{"compound": "O₈TiZr₃", "space_group": "P4̄3m, no. 215", "system": "at 2.5 GPa", "method": "DD-r²SCANH", "calculated direct band gap [eV]": 5.611}
{"compound": "BrCN", "space_group": "Pmmn, no. 59", "system": "-0.8% biaxial strain in the (010) plane", "method": "HSE06+D3", "calculated direct band gap [eV]": 6.515, "elastic strain energy [meV/atom]": 0.472, "average in-plane normal stress (+ tensile, − compressive) [GPa]": -0.275}
{"compound": "AgGe₂Ti", "space_group": "P4/nmm, no. 129", "system": "on the lattice of HfAgGe2", "method": "GGA-PBEsol", "elastic constant C33 [GPa]": 124.6, "elastic constant C44 [GPa]": 49.59, "νH": 0.268, "longitudinal wave speed cL in a polycrystal [km/s]": 4.535, "vt (polycrystal) [km/s]": 2.554, "Debye temperature derived from elastic moduli [K]": 327.1}
{"compound": "NbSe₄Sn", "system": "two-dimensional crystal, +1% biaxial strain in its plane", "method": "r²SCAN+SOC", "WF [eV]": 5.57}